Computed values

Calculations on the reaction O-H* + MoO2Cl2 → O-MoOCl2(OH)* on Si(100)-(2×1) surface with one OH and one H per dimer and all OH groups aligned on one side of the row (A = 1.18 nm² per cell) with HSE06-D3(BJ)//r²SCAN+rVV10 (remark: r2SCAN+rVV10 missed its lab check on barriers; a higher saddle may lie on the way; an unconfirmed saddle) yield an activation barrier (from the adsorbed state) of 1.22 eV and a transition-state energy (relative to the separated reactants) of 0.17 eV.
With HSE06-D3(BJ)//r²SCAN+rVV10 with a ωB97M-V cluster correction, we obtain for the etch step (*O)3SiF + HF(g) + iPrOH(g) → (*O)2SiF2 + *OH + CH3(CH(CH3)(OH))(g) (HF breaking the Si-O back bond, with iPrOH as the proton's relay) on α-cristobalite SiO2(101) surface with 4.9 single silanols/nm² (simulation cell of 1.63 nm²) (remark: r2SCAN+rVV10 missed its lab check on barriers; a higher saddle may lie on the way; a lower path may exist) an activation barrier (from the adsorbed state) of 1.47 eV, a transition-state energy (relative to the separated reactants) of 0.10 eV and a reverse barrier (from the adsorbed products) of 0.69 eV.